Fe substituting for Mn in MgMnTe2 [P-4m2] (1 in 8) was studied in PBE, where its total magnetic moment per cell equals 1 Bohr magnetons and its maximum local spin moment equals 4.164 Bohr magnetons. Bi substituting for Ca (next to 2 Se and 4 Te) in Ca4Te3Se [Pm-3m] (25% Bi) was studied in PBEsol (remark: doubtful), where its total magnetic moment per cell equals 0.230 Bohr magnetons and its maximum local spin moment equals 0.070 Bohr magnetons. Within LDA, potassium incorporated on the barium sublattice in BaBrCuO2Sr [R3m] (substitution level 1/4) (remark: doubtful) is found to have a total magnetic moment per cell of 1 Bohr magnetons. Rhodium incorporated on the platinum sublattice in PtS5SeSn2 [P3m1] (substitution level 1/4) was studied in PBE (remark: doubtful), where its total magnetic moment per cell equals 0.000 Bohr magnetons and its maximum local spin moment equals 0.000 Bohr magnetons.